Calculated properties

LC-ωPBE-D3(BJ)/SMD//B3LYP-D4 run on the aqueous cleavage of the Si-N bond of Si(NHSiH3)F2-NHSiH3 (a cluster model of silicon nitride) by F⁻, 3 further explicit waters, etchant at 1 mol/L, associative path (remark: this method missed its lab check) finished: relative Gibbs energy of intermediate 3 (adduct, 25 °C, separated reactants = 0) = 10.8 kJ/mol, ΔG_TS4 relative to the sum of the isolated reactants (Si-N scission, T = 25 °C) = 20.5 kJ/mol, ΔG of the product complex vs. separated reactants (25 °C) = -22.8 kJ/mol
LC-ωPBE-D3(BJ)/SMD//B3LYP-D4 run on Si–N bond cleavage by aqueous NH2O⁻ in the silicon nitride cluster model Si(NH2)2F-NHSiH3, 3 additional explicit water molecules, 1 M etchant, associative mechanism (remark: this method missed its lab check) finished: relative Gibbs energy of intermediate 3 (adduct, 25 °C, separated reactants = 0) = 4.7 kJ/mol, ΔG‡ of TS4 (H transfer) measured from the separated reactants at 25 °C = 29.6 kJ/mol, ΔG for forming the fourth intermediate, an adduct, from the isolated reactants at 25 °C = 28.7 kJ/mol, ΔG of the product complex vs. separated reactants (25 °C) = -33.9 kJ/mol